Simulation summary

When an O atom (of a hydroxyl; neighbours Zn at 1.94 Å (which has 4 O), Zn at 1.98 Å (4 O), Zn at 2.16 Å (4 O); H at 0.998 Å; 1.0 Å from the defect) at interstitial H (charge +1; as a hydroxyl; nearest metals Zn at 2.2 Å, Zn at 2.4 Å, Ga at 2.4 Å, Zn at 2.5 Å and Zn at 2.5 Å) in a-InGaZnO (In:Ga:Zn = 1:3:2) is calculated with HSE06 ΔSCF on r2SCAN geometries (remark: a learned potential made the glass; without the cell's charged background, about 0.2 eV higher per unit of positive charge), the O 1s BE shift vs. mean O BE of the defect-free film is 1.05 eV. When the electron-induced breakup of a free TiH3Cl molecule into structurally rearranged TiH2Cl⁺, a neutral hydrogen atom and 2 outgoing electrons is calculated with PBE0-D3(BJ)//ωB97X-D3(BJ) (remark: not checked against measurements), the thermodynamic energy threshold E_thr at 0 K is 9.54 eV. We ran ωB97M(2)//PBE0-D3(BJ) on the gas-phase reaction WBr4 → WBr3 + Br (remark: not checked against measurements) and found that its ΔH_rxn at 298 K is 317.2 kJ/mol. When a surface O atom (bonded to Ga, and to Zr of the adsorbate; 0.3 Å above the adsorbate-free surface's top heavy atom) beside reacted ZrCp(NMe2)3 (split into C9H17N2Zr (on O and Zn) and C2H6N (on Ga)) on pristine surface of amorphous InGaZnO4 (adsorption density 0.86 nm⁻²) is calculated with r2SCAN+rVV10 (remark: one small patch, and a learned potential made the glass; other products may be lower), the d_O-Ga is 1.83 Å and the O–Zr bond length to the adsorbate is 1.89 Å.